Simulation summary

wurtzite GaN with Ca on 16.7% of the cation sites and Zr on 16.7% of the cation sites, (0001) film at 0% biaxial strain, one quasi-random Ga32Ca8Zr8N48 cell, single domain by DFT (PBEsol) (remark: not checked against measurements) => C11 231 GPa, C12 119 GPa, C13 108 GPa, C33 204 GPa, C44 61 GPa
polar Pca2₁ Hf₀.₅Zr₀.₅O₂ with cation-site fractions of 6.25% Al and 6.25% Ta, (001) film at 0% biaxial strain, one quasi-random Hf14Zr14Al2Ta2O64 cell, single domain, axis 1 the long one and 3 along the polarization as counted from fluorite by r2SCAN+rVV10 (remark: not checked against measurements) => C11 340 GPa, C22 392 GPa, C33 392 GPa, C23 131 GPa, C13 98 GPa, C12 128 GPa